Simulation summary

rev-vdW-DF2 predicts that an ordered monolayer of the amine C4H11N (R-NH2 → RNH2*, R = butyl) on bare monoclinic WO3(001) (remark: this kind of calculation missed its lab check) has a coverage Γ with the lowest energy per adsorbed molecule (1.84 or 3.69) of 3.69 molecules/nm².
r2SCAN+rVV10 on rev-vdW-DF2 geometries predicts that an ordered monolayer of the aminosilane C15H35NSi (O-H* + R-SiMe2(NMe2) → O-SiMe2R* + HNMe2, R = undecyl) on hydroxylated α-Al2O3(0001) slab with 15.3 bridging OH per nm² of surface (remark: this kind of calculation missed its lab check) has a surface coverage that minimizes the energy per molecule (out of 2.04, 2.56 and 3.41) of 2.56 molecules/nm².
rev-vdW-DF2 gives an ordered monolayer of the phosphonic acid C18H39O3P (R-PO(OH)2 → RPO3H* + ½ H2, R = octadecyl) on bare Cu(100) surface (remark: this kind of calculation missed its lab check; at one density or more, a proton has passed between the heads, so the equation gives their average form) a surface coverage that minimizes the energy per molecule (out of 3.94, 4.51 and 5.26) of 4.51 molecules/nm².
rev-vdW-DF2 gives an ordered monolayer of the thiol C6H6S (R-SH → RS* + H*, R = phenyl, H* on a surface anion) on bare monoclinic ZrO2(-111) (remark: this kind of calculation missed its lab check; at one density or more, protons moved, so the layer isn't quite the equation's product) a coverage Γ with the lowest energy per adsorbed molecule (2.25 or 4.51) of 2.25 molecules/nm².
rev-vdW-DF2 predicts that an ordered monolayer of the phosphonic acid C4H11O3P (R-PO(OH)2 → RPO3* + H2, R = butyl) on bare Mo(110) surface (remark: this kind of calculation missed its lab check) has a surface coverage that minimizes the energy per molecule (out of 3.58, 4.09 and 4.77) of 3.58 molecules/nm².
r2SCAN+rVV10 on rev-vdW-DF2 geometries gives an ordered monolayer of the carboxylic acid C11H5F17O2 (R-COOH → RCOO* + ½ H2, R = 1H,1H,2H,2H-perfluorodecyl) on bare Ru(0001) surface (remark: this kind of calculation missed its lab check) a surface coverage that minimizes the energy per molecule (out of 2.27, 2.65 and 3.17) of 2.65 molecules/nm².
r2SCAN+rVV10 on rev-vdW-DF2 geometries predicts that an ordered monolayer of the thiol C8H18S (R-SH → RS* + H*, R = octyl, H* on a surface anion) on bare rutile TiO2(110) (remark: this kind of calculation missed its lab check; sensitive to the slab's thickness; at one density or more, not every molecule is bonded to the surface; at one density or more, protons moved, so the layer isn't quite the equation's product) has a surface coverage that minimizes the energy per molecule (out of 2.61, 3.49 and 5.23) of 2.61 molecules/nm².
rev-vdW-DF2 predicts that an ordered monolayer of the phosphonic acid C18H39O3P (R-PO(OH)2 → RPO3H* + H*, R = octadecyl, H* on a surface anion) on clean monoclinic HfO2(-111) (remark: this kind of calculation missed its lab check; at one density or more, a proton has passed between the heads, so the equation gives their average form; at one density or more, protons moved, so the layer isn't quite the equation's product) has a coverage Γ with the lowest energy per adsorbed molecule (2.29 or 4.58) of 2.29 molecules/nm².
rev-vdW-DF2 gives an ordered monolayer of the thiol C4H10S (R-SH → RS* + ½ H2, R = butyl) on bare Ag(111) surface (remark: this kind of calculation missed its lab check; without the metal adatoms that real thiolates bind) a surface coverage that minimizes the energy per molecule (out of 3.97, 4.63 and 5.56) of 3.97 molecules/nm².
rev-vdW-DF2 predicts that an ordered monolayer of the phosphonic acid C4H11O3P (R-PO(OH)2 → RPO3* + H2, R = butyl) on bare Co(0001) surface (remark: this kind of calculation missed its lab check) has a surface coverage that minimizes the energy per molecule (out of 3.17, 3.81 and 4.76) of 4.76 molecules/nm².
r2SCAN+rVV10 on rev-vdW-DF2 geometries predicts that an ordered monolayer of the alkyne C6H10 (R-C≡CH → RCC* + ½ H2, R = butyl) on adsorbate-free TiN(100) (remark: this kind of calculation missed its lab check) has a surface coverage that minimizes the energy per molecule (out of 3.2, 3.74 and 4.48) of 3.20 molecules/nm².
rev-vdW-DF2 predicts that an ordered monolayer of the phosphonic acid C11H26NO3P (R-PO(OH)2 → RPO3H* + H*, R = 11-aminoundecyl, H* on a surface anion) on adsorbate-free Cu2O(111) (remark: this kind of calculation missed its lab check; a non-stoichiometric surface may be more stable; at one density or more, not every molecule is bonded to the surface; at one density or more, protons moved, so the layer isn't quite the equation's product; at one density or more, includes a rearrangement of the surface) has a coverage Γ with the lowest energy per adsorbed molecule (3.23 or 4.84) of 3.23 molecules/nm².